Simulation summary

At the r2SCAN level, VNiRuGe [I4̄m2] shows an average Bader volume of V of 9.4 Å³, an average Bader volume of Ni of 11.6 Å³, an average Bader volume of Ru of 16.2 Å³ and an average Bader volume of Ge of 13.7 Å³.